Computed values

We ran r2SCAN meta-GGA on vacancy-assisted Ta migration in wolfram [Pm-3n] (substituting for W, as a complex with a vacant W site) and found that its Bader charge on Ta in the most stable configuration is 1.01 e, its magnetic moment of Ta in the lowest-energy state is 0 Bohr magnetons, its relaxation volume in the lowest-energy state is -4.7 Å^3 and its nearest tantalum-tungsten separation in the lowest-energy state is 2.68 Å.

We ran r²SCAN on HSE06 geometries on F on O's site next to N on O's site in HfO2 [Pca21] (charge -1, spin 1/2, on the O site with 3 Hf at a mean 2.10 Å and the O site with 4 Hf at a mean 2.18 Å, about C1 symmetry, nucleus: Hf with 7 O at 2.06 to 2.20 Å, 3.3 Å from the atom with the most spin) (remark: hardly checked against measurements for such a metal; this charge is never the stable one; the electron may be partly the host's own; the orbital term is left out, and may be large; the isotropic part lacks core polarization) and found that its isotropic hyperfine coupling constant of ¹⁷⁷Hf is -15.8 MHz and its ¹⁷⁷Hf anisotropic hyperfine parameter b (A∥ = a + 2b) is 1.92 MHz.

We ran r²SCAN+rVV10 on a single Ni adatom on graphene under 3% of biaxial tension (remark: this method missed its lab check on metal adatoms) and found that its adatom adsorption energy, E_ads = E(slab+atom) − E(slab) − E(atom) is -1.539 eV.

We ran HSE06 hybrid DFT on a substitutional Mg impurity at the Ge site (Mg(Ge)) in α-quartz germanium(IV) oxide [P3121] (charge -1, spin 1/2, about C2 symmetry, nucleus: Ge with 4 O at 1.74 to 1.75 Å, 3.74 Å from the atom with the most spin, mean of 2 alike) (remark: the isotropic part lacks core polarization) and found that its ⁷³Ge A-tensor principal component with the smallest absolute value is 0.48 MHz, its intermediate-magnitude principal value of the ⁷³Ge hyperfine tensor is 0.56 MHz and its ⁷³Ge principal hyperfine coupling constant (largest in magnitude) is 0.57 MHz.

We ran r²SCAN on r²SCAN+rVV10 geometries on an N atom (in C8H17FeN2; bonded to 2 C and Fe; accepting an H bond from O; one of 2 alike) of the adsorbed product of the step O-H* + Fe(iPr-amd)2 → O-Fe(iPr-amd)* + HiPr-amd (iPr-amd = N,N'-diisopropylacetamidinato) on α-cristobalite SiO2(101) surface with 4.9 single silanol groups per nm² (0.61 nm⁻² coverage) (remark: the product may have lower forms) and found that its ground-state Bader charge of N is -1.37 e and its initial-state N 1s CLS range over like atoms (max − min) is 0.14 eV.

We ran RPBE//rev-vdW-DF2 on the reaction Ti(N(CH3)2)2Cl2* → Ti(CH3NCH2)(N(CH3)2)Cl2* + H* on Si-terminated C54-TiSi2(111) precovered with 5.1 I per nm² (1.36 nm² surface supercell) and found that its apparent activation energy relative to the gas-phase reactant is 1.95 eV.

We ran LDA on r²SCAN+rVV10 geometries on a zero-bias junction of FE Hf0.5Zr0.5O2(001) (Pca2_1) with Ti-terminated TiN(111) on both sides (8 cation planes thick, ordered alloy, rock-salt TiN strained to fit the film, abrupt single-domain model, polarization counted from cubic fluorite, with Ta in place of all the outermost cations and 1/2 O added for each outermost cation at its top interface, polarized toward the top interface) (remark: the same calculation in HSE06 missed its lab check) and found that its electron barrier Φ_e at the interface with negative bound polarization charge is 0.73 eV, its electron Schottky barrier height with polarization pointing toward the interface is 0.96 eV, its hole barrier Φ_h at the interface with negative bound polarization charge is 3.26 eV and its φ_Bp at the interface where P points from the film into the electrode is 3.03 eV.

When reacted Ta(NMe2)5 (split into C8H24N4Ta (on Ge) and C2H6N (on Ge)) on clean Ge(100)-p(2×2) with buckled dimers (0.78 nm⁻² coverage) is calculated with r²SCAN on r²SCAN+rVV10 geometries (remark: other products may be lower), the ΔE_vac (adsorbate-covered minus adsorbate-free surface) is -1.37 eV.